First-principles data

r2SCANh gives trigonal TiSi2O6 in P-31m a computed smallest direct gap of 3.752 eV.